gaseous MoCl4(PMe3), name: tetrachloro(trimethylphosphine)molybdenum by binary-encounter-Bethe (BEB) theory on Hartree-Fock orbitals with an ωB97M-V threshold (remark: not checked against measurements; Hartree-Fock's electronic state may differ from DFT's) => peak total electron-impact ionization cross section 27.9 Å², electron energy at the peak of the ionization cross section 72 eV
gas-phase DEA channel MoH(CO)2 + e⁻ → MoH(CO)⁻ + CO by ωB97M-V//ωB97X-D3(BJ) (remark: not checked against measurements; a ground state's spin is unsure) => thermochemical threshold energy at 0 K 0.60 eV
reaction 3 Mo(C6H6)2(g) + SiH3CH3(g) → Mo3Si(s) + 37/6 C6H6(g) + 5/2 H2(g) by r²SCAN+rVV10//rev-vdW-DF2 (remark: this method missed its lab check, putting depositions too far uphill) => electronic reaction energy -5.04 eV, reaction free energy with each gas at 1 bar (200 °C) -8.31 eV, reaction free energy with each gas at 1 bar (300 °C) -8.95 eV, reaction free energy with each gas at 1 bar (400 °C) -9.59 eV
glassy InGaZnO4, O atom (neighbours Ga at 1.91 Å (which has 5 O), In at 2.11 Å (5 O), In at 2.15 Å (6 O); 2.41 Å from the defect) at an O vacancy (charge 0; the missing O was bonded to 1 In and 3 Ga; nearest metals Ga at 1.8 Å, Ga at 2.3 Å, Ga at 2.3 Å, In at 2.4 Å and Ga at 3.6 Å), 1 eV line broadening, absolute energy scale set by the measured peak of ZnO by r²SCAN with half a core hole (remark: not checked against measurements; a learned potential made the glass; it may ionize in a larger cell) => peak cross-section of the O K-edge absorption (1st of 5 peaks) 0.91 Mb, peak cross-section of the O K-edge absorption (2nd of 5 peaks) 0.87 Mb, peak cross-section of the O K-edge absorption (3rd of 5 peaks) 0.93 Mb, peak cross-section of the O K-edge absorption (4th of 5 peaks) 0.70 Mb, peak cross-section of the O K-edge absorption (5th of 5 peaks) 0.42 Mb
glassy In2O3, In atom (bonded to 6 O; 3.98 Å from the defect) at an O vacancy (charge +2; the missing O was bonded to 3 In; nearest metals In at 2.5 Å, In at 2.9 Å, In at 3.2 Å, In at 3.6 Å and In at 3.8 Å) by HSE06 on r²SCAN geometries (remark: such values missed their lab check, which had only other elements; a learned potential made the glass; includes a lasting rearrangement of the glass) => quadrupole coupling C_Q of ¹¹⁵In -333 MHz
SiOCH, modeled as methylated amorphous SiO2 with 2.8 Si-CH3 and 1.4 OH per nm², reaction O-H* + Ru(C6H6)(chd) → O-Ru(C6H6)(chd·H)* (Ru(C6H6)(chd) = (benzene)(1,3-cyclohexadiene)ruthenium) at a full inhibitor layer of acetic acid (bound by AcOH + OH* → C2H3O2* + H2O; 0.7 per nm²), 1.45 nm² surface unit cell by rev-vdW-DF2//r²SCAN+rVV10 (remark: not checked against measurements; a spectator ligand has slipped on or left its metal; from a constrained structure, not a true saddle; one patch of a glass that a learned potential made; the slab may have a lower form) => transition-state energy (relative to the separated reactants) 1.59 eV, activation barrier (from the adsorbed state) 2.13 eV, shift of the transition-state energy by the inhibitor (inhibited less uninhibited surface, each at its best site) 1.30 eV
gas-phase protolytic ligand exchange between TaF5 and (CH3)2NNH2 forming Ta(CH3N(CH3)NH)F4 and HF by r²SCAN-D4//ωB97X-D3(BJ) (remark: the same calculation in ωB97M-V missed its lab check on transition metals' reaction enthalpies) => reaction enthalpy at 298 K 25.4 kJ/mol
Ge(100)-(2×1), with one H on each dimer atom, reaction Ge-H* + SiH3Cl → Ge-SiH2Cl* + H2, 1.28 nm² cell, gas at 10 Pa by transition-state theory on r²SCAN+rVV10 (remark: this method missed its lab check on sticking probabilities; with estimated vibrations) => log10 of the prefactor of the reaction from the adsorbed state in s⁻¹ (250 °C) 12.1, log10 of the rate constant of the reaction from the adsorbed state in s⁻¹ (250 °C) -5.6
monolayer MoS2, etch step ClF3(g) → ClF2 (near the surface, with no covalent bond to it) + F (on 1 S), where the ClF2 is held as an anion (ClF3 breaking its Cl-F bond), 1.40 nm² cell by r²SCAN+rVV10 => Bader charge of the reacting Cl atom at the transition state 0.83 e, Bader charge of the reacting F atom at the transition state -0.40 e
Si(100)-(2×1):Cl with Cl–Si–Si–Cl dimers, surface Si atom (bonded to 3 Si, and to C of the adsorbate; 1.9 Å below the adsorbate-free surface's top heavy atom) beside reacted AlEt3 (split into C4H10AlCl (with Cl from the slab, with no bond to the surface) and C2H5 (on Si)), surface concentration Γ = 0.85 nm⁻² by r²SCAN ΔSCF on r²SCAN+rVV10 geometries (remark: its lab check passed, but had no case like this; other products may be lower) => core-level Si 2p3/2 binding energy (from the vacuum level of the adsorbate-free surface, calibrated to one measured line) 104.91 eV, core-level Si 2p3/2 binding-energy shift (relative to the substrate's own line) -0.02 eV, initial-state part of the Si 2p3/2 shift (relative to the substrate's own line) -0.24 eV, final-state (screening) part of the Si 2p3/2 shift (relative to the substrate's own line) 0.22 eV
NbIr (P4/mmm) by r²SCAN with spin–orbit coupling (remark: not checked against measurements; the lattice has imaginary phonons at 295 K in one or more functionals) => ballistic conductance per area (across the (001) plane) 1.08 ×10¹⁵ S/m², ballistic conductance per area (across the (100) plane) 1.17 ×10¹⁵ S/m², ballistic conductance per area (across the (110) plane) 1.30 ×10¹⁵ S/m², ballistic conductance per area (across the (101) plane) 1.24 ×10¹⁵ S/m², ballistic conductance per area (across the (111) plane) 1.30 ×10¹⁵ S/m², ballistic conductance per area (mean over all planes) 1.24 ×10¹⁵ S/m²
the reaction Ru(dmbd)(CO)3* + O* → Ru(CH3C(CH)C(CH2)CH3)(CO)3* + OH* on Ru(10-15), dmbd: 2,3-dimethylbutadiene by rev-vdW-DF2 (remark: this method missed its lab check; only an estimate, as no saddle converged) => activation barrier from the separately adsorbed reactants 1.53 eV
beta-trisilicon tetranitride (P63/m), Sb dopant on a N site, charge +1, spin 1/2, on the N site with 3 Si at a mean 1.74 Å, about Cs symmetry, nucleus: Sb with 3 Si at 2.41 to 2.61 Å and 2 N at 2.69 Å, part of the defect and with the most spin by PBEsol on HSE06 geometries (remark: this charge is never the stable one; the isotropic part lacks core polarization; in a test radical the isotropic part was over 25% off the all-electron value) => isotropic ¹²¹Sb hyperfine coupling a 81.5 MHz, axial ¹²¹Sb hyperfine coupling b (A∥ = a + 2b) 333 MHz
ruthenium monoaluminide (Pm-3m), Nb occupying the Al site at the (110) glide plane, sheared to the top of the [001] slip barrier, by DFT (r2SCAN) (remark: not checked against measurements; the reference site may not be converged; this method probably overstates the magnetism; the straight path's top, though a path that relaxes sideways is lower) => segregation energy (on the site nearest the fault plane, negative if bound) 0.853 eV, segregation energy (on the lowest site near the fault, negative if bound) -0.008 eV
clean C54-TiSi2(001), Si atom (bonded to 2 H and 2 I) of intact adsorbed SiH2I2, surface concentration Γ = 0.64 nm⁻² by RPBE ΔSCF on r²SCAN+rVV10 geometries (remark: not checked against measurements; the thin slab distorts; the surface is metastable, as it has a lower form; at best metastable, as a reacted form is lower) => core-level Si 2p3/2 binding-energy shift (relative to Si bonded to 2 H and 2 I in gaseous SiH2I2, after adding the adsorbate-free surface's work function) -3.17 eV
the gas-phase reaction MoCpMe(CO)3 → MoMe(CO)3 + Cp by ωB97M(2)//PBE0-D3(BJ) (remark: not checked against measurements; far from the other functionals) => bond dissociation enthalpy at 298 K 456.5 kJ/mol
amorphous In-Ga oxide (In:Ga = 1:1), In atom (bonded to 6 O; 3.68 Å from the defect) at an O vacancy (charge 0; the missing O was bonded to 2 In and 1 Ga; nearest metals Ga at 1.7 Å, In at 1.9 Å, In at 2.0 Å, Ga at 3.7 Å and In at 3.7 Å) by HSE06 on r²SCAN geometries (remark: such values missed their lab check, which had only other elements; a learned potential made the glass; the structure isn't a minimum in HSE06; the sign means little, as η is near 1) => quadrupole coupling C_Q of ¹¹⁵In 161 MHz
the reaction AlH2(CH3)* → AlH2* + CH3* on Al-terminated Al3Ta(110) by harmonic transition-state theory on r²SCAN+rVV10//rev-vdW-DF2 (remark: the same calculation in rev-vdW-DF2 missed its lab check on barriers) => log10 of the forward rate constant in s⁻¹ (200 °C) 2.9, log10 of the forward rate constant in s⁻¹ (300 °C) 4.7, log10 of the forward rate constant in s⁻¹ (400 °C) 5.9, log10 of the backward rate constant in s⁻¹ (300 °C, per site at unit coverages) 11.7, log10 of the reaction probability per collision from the gas (300 °C) 0.0
an isolated pair of neutral Na and Br atoms, lowest electronic state found, relative to the separate atoms by scalar-relativistic Hartree-Fock (remark: not checked against measurements) => interaction energy (1.1 Å apart) 45.64 eV, interaction energy (1.2 Å apart) 32.02 eV, interaction energy (1.3 Å apart) 22.67 eV, interaction energy (1.4 Å apart) 15.76 eV, interaction energy (1.5 Å apart) 10.50 eV, interaction energy (1.6 Å apart) 6.520 eV
ordered Hf0.5Zr0.5O2 (Pc), W dopant on a Hf site, μ_tot(q = -2) = 2 μB, μ_tot(q = -3) = 1 μB by hybrid DFT (HSE06) (remark: one charge is never the lowest (negative U)) => transition level above valence band (-2/-3) 5.01 eV, transition level below conduction band (-2/-3) 0.61 eV
gas-phase dissociation Zr(iPr)Cl3⁻ → Zr(iPr)Cl2⁻ (rearranged) + Cl by ωB97M-V//ωB97X-D3(BJ) (remark: not checked against measurements; a ground state's spin is unsure; spin-contaminated) => dissociation energy at 0 K 5.37 eV
free pair of neutral tantalum and rhenium atoms, ΔE = E_pair − ΣE_atom, lowest electronic state identified by scalar-relativistic ωB97M-V (remark: not checked against measurements) => interaction energy (1 Å apart) 264.0 eV
third transition state for Si–N bond breaking in aqueous silicon nitride etching by H2O with the aid of H3PO4 (cluster model SiF3-N(SiH3)2), 3 further explicit waters, etchant at 1 mol/L, associative path; at this point: H transfer by ωB97M-V/SMD//B3LYP-D4 => Si-N Wiberg bond order (bond to the leaving group) 0.59, intrinsic atomic orbital charge on the central Si 1.97 e, intrinsic atomic orbital charge on the leaving N -1.22 e
wurtzite GaN with Sc on 33.3% of the cation sites, (0001) film at -3% biaxial strain, one quasi-random Ga32Sc16N48 cell, uniform polarization reversal through the layered hexagonal structure by r²SCAN+rVV10 => volume per cation site (at the transition state) 23.91 Å³, c/a ratio (at the transition state) 1.685, computed band gap (at the transition state) 2.41 eV